Calculated properties

We ran ωB97X-D3(BJ) on the gas-phase addition MoO2I2 + Si2H6 → MoO(SiH3O)(SiH3)I2 and found that its molar reaction entropy Δ_rS at T = 298 K and p = 1 bar is -155.6 J/(mol K) and its ΔZPE of reaction is 9.3 kJ mol⁻¹.

We ran ωB97X-D3(BJ) on ScBr3 + SiH2Cl2 → ScBr2Cl + SiH2BrCl (gas-phase ligand exchange) and found that its molar reaction entropy Δ_rS at T = 298 K and p = 1 bar is 17.3 J/(mol K) and its ΔZPE of reaction is -0.4 kJ mol⁻¹.

When the gas-phase ligand exchange GeCl4 + AlH(CH3)2 → GeHCl3 + Al(CH3)2Cl is calculated with ωB97X-D3(BJ), the molar reaction entropy Δ_rS at T = 298 K and p = 1 bar is 13.5 J/(mol K) and the ΔZPE of reaction is 5.6 kJ mol⁻¹.

When the gas-phase protolysis Ru(EtCp)(dmpd) + N2H4 → Ru(NH2NH)(dmpd) + EtCpH (EtCpH: 1-ethylcyclopentadiene, dmpd: 2,4-dimethylpentadienyl) is calculated with ωB97X-D3(BJ), the molar reaction entropy Δ_rS at T = 298 K and p = 1 bar is 32.0 J/(mol K) and the ΔZPE of reaction is -4.3 kJ mol⁻¹.

We ran ωB97X-D3(BJ) on the bimolecular gas-phase abstraction step OH + Zn(CH3)2 → H2O + Zn(CH2)(CH3) and found that its molar reaction entropy Δ_rS at T = 298 K and p = 1 bar is 12.8 J/(mol K) and its ΔZPE of reaction is -0.9 kJ mol⁻¹.

When the gas-phase oxidative addition Ir(MeCp) + SiH4 → IrH(MeCp)(SiH3) is calculated with ωB97X-D3(BJ), the molar reaction entropy Δ_rS at T = 298 K and p = 1 bar is -154.5 J/(mol K) and the ΔZPE of reaction is 8.9 kJ mol⁻¹.

When WOCl4 + Al(C2H5)3 → WO(C2H5)Cl3 + Al(C2H5)2Cl (gas-phase ligand exchange) is calculated with ωB97X-D3(BJ), the molar reaction entropy Δ_rS at T = 298 K and p = 1 bar is 6.5 J/(mol K) and the ΔZPE of reaction is 4.8 kJ mol⁻¹.

When the gas-phase abstraction pathway from SiH2Cl2 + H to SiHCl2 + H2 is calculated with ωB97X-D3(BJ), the molar reaction entropy Δ_rS at T = 298 K and p = 1 bar is 25.7 J/(mol K) and the ΔZPE of reaction is 1.4 kJ mol⁻¹.

When the gas-phase ligand exchange MoH2Cp2 + SiH3N(CH3)2 → MoH(N(CH3)2)Cp2 + SiH4 is calculated with ωB97X-D3(BJ), the molar reaction entropy Δ_rS at T = 298 K and p = 1 bar is -31.8 J/(mol K) and the ΔZPE of reaction is -5.1 kJ mol⁻¹.

We ran ωB97X-D3(BJ) on the gas-phase oxidative addition Rh(C2H4)Cp + SiH2Cl2 → RhH(SiHCl2)(C2H4)Cp and found that its molar reaction entropy Δ_rS at T = 298 K and p = 1 bar is -177.9 J/(mol K) and its ΔZPE of reaction is 9.2 kJ mol⁻¹.

When the gas-phase protolysis Ir(acac)(CO)2 + H2O2 → Ir(OOH)(CO)2 + Hacac (Hacac: acetylacetone (enol), acac: acetylacetonate) is calculated with ωB97X-D3(BJ), the molar reaction entropy Δ_rS at T = 298 K and p = 1 bar is 28.9 J/(mol K) and the ΔZPE of reaction is 1.8 kJ mol⁻¹.

When the gas-phase silylation Ir(C2H4)2Cp + SiH4 → Ir(C2H4)2(SiH3) + CpH is calculated with ωB97X-D3(BJ), the molar reaction entropy Δ_rS at T = 298 K and p = 1 bar is 43.9 J/(mol K) and the ΔZPE of reaction is 1.4 kJ mol⁻¹.

We ran ωB97X-D3(BJ) on the gas-phase reaction Al(CH3)3 + Si(NH2)4 → Al(NHSi(NH2)3)(CH3)2 + CH4 (second reactant: a molecular model of an amino group; surface modeled: silicon nitride) (remark: the new group bends back onto the metal, which a surface may not allow) and found that its molar reaction entropy Δ_rS at T = 298 K and p = 1 bar is -32.5 J/(mol K) and its ΔZPE of reaction is 3.2 kJ mol⁻¹.

We ran ωB97X-D3(BJ) on the gas-phase metathesis Si(CH3)3(N(CH3)2) + AlCl3 → SiCl(CH3)2(N(CH3)2) + Al(CH3)Cl2 and found that its molar reaction entropy Δ_rS at T = 298 K and p = 1 bar is 15.3 J/(mol K) and its ΔZPE of reaction is -0.9 kJ mol⁻¹.

We ran ωB97X-D3(BJ) on the gas-phase reaction HN(CH3)2 + SiCl(OSiH3)3 → HCl + Si(OSiH3)3(N(CH3)2) (second reactant: a molecular model of a chloride; surface modeled: silica) and found that its molar reaction entropy Δ_rS at T = 298 K and p = 1 bar is -35.3 J/(mol K) and its ΔZPE of reaction is -11.2 kJ mol⁻¹.

When vapor-phase SiH2 insertion into a bond of RhH(CO)4 producing Rh(SiH3)(CO)4 is calculated with ωB97X-D3(BJ), the molar reaction entropy Δ_rS at T = 298 K and p = 1 bar is -157.8 J/(mol K) and the ΔZPE of reaction is 16.2 kJ mol⁻¹.

When the gas-phase ligand exchange Co(acac)2 + BH3 → CoH(acac) + BH2OC(CH3)(CHC(CH3)(O)) (acac: acetylacetonate) is calculated with ωB97X-D3(BJ), the molar reaction entropy Δ_rS at T = 298 K and p = 1 bar is 35.3 J/(mol K) and the ΔZPE of reaction is 9.0 kJ mol⁻¹.

We ran ωB97X-D3(BJ) on the gas-phase reaction MoOF4 + SiH3OH → MoO(OSiH3)F3 + HF (second reactant: a molecular model of a lone silanol, in its smallest model; surface modeled: silica) and found that its molar reaction entropy Δ_rS at T = 298 K and p = 1 bar is -3.7 J/(mol K) and its ΔZPE of reaction is -4.5 kJ mol⁻¹.

When the gas-phase formation of HfClI3 and HI from HfI4 and HCl by protonolysis is calculated with ωB97X-D3(BJ), the molar reaction entropy Δ_rS at T = 298 K and p = 1 bar is 18.4 J/(mol K) and the ΔZPE of reaction is -2.1 kJ mol⁻¹.

We ran ωB97X-D3(BJ) on the gas-phase protolysis MoH2Cp2 + HCOOH → MoH(HCOO)Cp2 + H2 and found that its molar reaction entropy Δ_rS at T = 298 K and p = 1 bar is -49.6 J/(mol K) and its ΔZPE of reaction is -18.0 kJ mol⁻¹.

We ran ωB97X-D3(BJ) on the gas-phase formation of WO(HCOO)Cl3 and HCl from WOCl4 and HCOOH by protonolysis and found that its molar reaction entropy Δ_rS at T = 298 K and p = 1 bar is -23.0 J/(mol K) and its ΔZPE of reaction is -10.5 kJ mol⁻¹.

When the gas-phase ligand exchange WH2Cp2 + AlCl3 → WHCp2Cl + AlHCl2 is calculated with ωB97X-D3(BJ), the molar reaction entropy Δ_rS at T = 298 K and p = 1 bar is 8.9 J/(mol K) and the ΔZPE of reaction is -1.7 kJ mol⁻¹.

We ran ωB97X-D3(BJ) on Ru(dmbd)(CO)2(g) + HI(g) → RuH(dmbd)I(CO)2(g) (oxidative addition) (dmbd: 2,3-dimethylbutadiene) (remark: a species has a lower, rearranged form; the path may end in a higher isomer of the product) and found that its molar reaction entropy Δ_rS at T = 298 K and p = 1 bar is -164.1 J/(mol K) and its ΔZPE of reaction is 12.9 kJ mol⁻¹.

We ran ωB97X-D3(BJ) on MoO2Cl2 + Si2H6 → MoH(O)2Cl + SiH3SiH2Cl (gas-phase ligand exchange) and found that its molar reaction entropy Δ_rS at T = 298 K and p = 1 bar is 24.2 J/(mol K) and its ΔZPE of reaction is 0.1 kJ mol⁻¹.

When WCl5 + SiH4 → W(SiH3)Cl4 + HCl (silylation, gas phase) is calculated with ωB97X-D3(BJ), the molar reaction entropy Δ_rS at T = 298 K and p = 1 bar is 21.3 J/(mol K) and the ΔZPE of reaction is -1.3 kJ mol⁻¹.

We ran ωB97X-D3(BJ) on the gas-phase formation of Ga(CH3O)F2 and HF from GaF3 and CH3OH by protonolysis and found that its molar reaction entropy Δ_rS at T = 298 K and p = 1 bar is 2.7 J/(mol K) and its ΔZPE of reaction is -5.9 kJ mol⁻¹.

When the gas-phase reaction CH3C(O)OH + cyclo[NHSiH2NHSiH2] → CH3C(O)OSiH2NHSiH2NH2 (second reactant: a molecular model of a silazane ring of two Si; surface modeled: silicon nitride) is calculated with ωB97X-D3(BJ) (remark: a structure keeps a stray imaginary mode), the molar reaction entropy Δ_rS at T = 298 K and p = 1 bar is -147.7 J/(mol K) and the ΔZPE of reaction is 5.9 kJ mol⁻¹.

When the gas-phase reaction Si(OCH3)3(CH2CH2CH3) + Si(CH3)(OSiH3)3 → Si(CH3)(OCH3)2(CH2CH2CH3) + Si(OCH3)(OSiH3)3 (second reactant: a molecular model of a methyl; surface modeled: a low-k organosilicate) is calculated with ωB97X-D3(BJ), the molar reaction entropy Δ_rS at T = 298 K and p = 1 bar is 21.9 J/(mol K) and the ΔZPE of reaction is -1.6 kJ mol⁻¹.

When the gas-phase addition WO2Cl2 + Si2H6 → WO(SiH3O)(SiH3)Cl2 is calculated with ωB97X-D3(BJ), the molar reaction entropy Δ_rS at T = 298 K and p = 1 bar is -150.3 J/(mol K) and the ΔZPE of reaction is 8.6 kJ mol⁻¹.

When SiCl(CH3)3 + BH3 → SiHCl(CH3)2 + BH2CH3 (gas-phase ligand exchange) is calculated with ωB97X-D3(BJ), the molar reaction entropy Δ_rS at T = 298 K and p = 1 bar is 32.6 J/(mol K) and the ΔZPE of reaction is 3.0 kJ mol⁻¹.

When oxygen atom transfer between MoOCl3 and CO to give MoCl3 and CO2 in the gas phase is calculated with ωB97X-D3(BJ), the molar reaction entropy Δ_rS at T = 298 K and p = 1 bar is -13.7 J/(mol K) and the ΔZPE of reaction is 8.1 kJ mol⁻¹.

We ran ωB97X-D3(BJ) on Ru(dmbd)(CO)2(g) + CH4(g) → RuH(dmbd)(CH3)(CO)2(g) (oxidative addition) (dmbd: 2,3-dimethylbutadiene) (remark: a species has a lower, rearranged form; the path may end in a higher isomer of the product) and found that its molar reaction entropy Δ_rS at T = 298 K and p = 1 bar is -153.6 J/(mol K) and its ΔZPE of reaction is 2.0 kJ mol⁻¹.